Calculated properties

We ran r2SCAN+rVV10 on a Ga dangling bond (backed by two As and one O) near the interface of Al2O3 on cation-terminated In0.5Ga0.5As(001) (0.5 Å into the In0.5Ga0.5As from interface 1, the upper cation-terminated (001) face of In0.5Ga0.5As against Al2O3, total charge 0, reaction: among the atoms of Ga• + NH3, a step that breaks N-H and forms Ga-H and Al-O) (remark: one path at one site in one model; not checked against measurements) and found that its IS energy referenced to the separated reactants, neutral dangling bond and gas-phase NH₃ is -0.78 eV.